First-principles data

Crystal & Case & Method & Remark & Initial-state part of the F 1s shift (relative to F bonded to Cl in gaseous ClF3, 1.71 Å from its heavy neighbour) [eV] \\
\hline
clean (-111)-oriented monoclinic HfO$_{2}$ surface & F atom (bonded to Cl, and to Hf of the surface; F-Cl 1.85 Å, F-surface Hf 2.29 Å) of intact adsorbed ClF3, adsorbed at an areal density of 0.76/nm² & r²SCAN ΔSCF on r²SCAN+rVV10 geometries & not checked against measurements; at best metastable, as a reacted form is lower & 0.41 \\